First-principles data

InSbS3 [Cmc21] (+1.2% uniaxial deformation along [010]) was studied in r2SCAN+D3(BJ), where its average volume per atom equals 23.9 Å^3/atom.
BS [P-3m1] was studied in r2SCAN+D3(BJ), where its average volume per atom equals 13.8 Å^3/atom.
AgAuZnGeTe4 [I-4] was studied in PBEsol, where its average volume per atom equals 29.5 Å^3/atom.
TaW2CN2 [Amm2] was studied in PET-OMAD-S (machine-learned potential), where its average volume per atom equals 10.4 Å^3/atom.